Calculated properties

PBE+D3(BJ) gives a sheet of ZrAsBr (P3m1) (2 layers) an average nearest-neighbor distance of 2.690 Å, a thickness excluding van der Waals radii of 9.531 Å and an average interlayer distance d of 6.245 Å.

GGA-PBEsol gives the (100) orthorhombic ordered Ga₀.₆Al₀.₄As₀.₂Sb₀.₈ surface (No. 44) (thickness t = 4.3 Å) an average nearest-neighbor distance of 2.558 Å, a film thickness (nucleus to nucleus) of 3.212 Å and a minimum interatomic distance of 2.401 Å.

PET-OMat-S (machine-learned potential) predicts that the (112̄0) rhombohedral GaAlNAs surface (No. 160) (thickness t = 3.5 Å) has a specific surface energy of 0.1 J/m2.

PET-OMat-S (machine-learned potential) predicts that PtPd3Ni2Si3 (Amm2) has a VRH shear modulus G of 56.87 GPa, a VRH Young's modulus of 154.3 GPa, a Poisson's ratio (Voigt–Reuss–Hill average) of 0.357, a polycrystalline longitudinal elastic wave velocity v_l of 5.099 km s⁻¹, a polycrystalline shear wave velocity of 2.406 km s⁻¹ and an elastic-constant Debye temperature T_D of 339.0 K.

r²SCAN+rVV10 predicts that a freestanding sheet of Hf₂PSe₂Cl (remark: doubtful) has an E_vac − E_CBM of 5.1 eV.

LDA predicts that the (112̄0) rhombohedral ordered PbSe₀.₅Te₀.₅ surface (No. 166) (thickness t = 8.8 Å) has an E_vac − E_CBM of 4.1 eV.

GGA-PBEsol predicts that Al substituting for Si in TiSiO4 (Cmmm) (25% Al) has an a-axis length of 6.269 Å, a lattice parameter b of 6.292 Å, a cell parameter along the c axis of 2.819 Å, an average of the 6 shortest interatomic distances from the doping site of 1.910 Å and a relative variation of the volume per atom of 1.657 %.

SCAN predicts that the (001) surface of B-Ta2O5 (C2/c) (5.4 Å film) has an IP of 7.8 eV.